InBi intermetallic, (100)-oriented film, thickness ≈ 10 Å, P substituted for the outermost Bi by DFT (PBE) => average nearest-neighbor distance 2.753 angstrom, vertical distance between the top and bottom atoms 7.000 angstrom, nearest-neighbour distance from a substitution site to the rest of the slab 2.625 angstrom
SiCO4 (space group C2221), (110) surface, 13.3 Å film by DFT (PBEsol) => electron affinity 5.72 eV
W5Mo2 intermetallic (space group I4/mmm, tetragonal) by BLYP => DOS near EF (about ±0.4 eV) 0.559 states/eV per atom
Ni6PGa2 (space group P-62m, hexagonal) by DFT (PBE) => calculated energy band gap 0.00 eV